crystal & system & method & minimum Cu–Cu bond length [Å] & largest bond length d(Cu–Cu) [Å] & Cu(surface)-N(adsorbate) bond distance [Å] \\
\hline
clean (111) surface of copper & surface Cu atom (bonded to 9 Cu, and to N of the adsorbate; 0.2 Å above the adsorbate-free surface's top heavy atom) beside intact adsorbed HNMe2, at a coverage of 1.14/nm² & r2SCAN+rVV10 & 2.55 & 2.62 & 2.12 \\